compound, symmetry, method, remark, energy of mixing from Au3Cu8 and Au3Zn8 in the C2/m structure [meV/atom]
Au3Zn5Cu3, Cm, BLYP, doubtful: it includes the strain energy of another functional's geometry, -61.77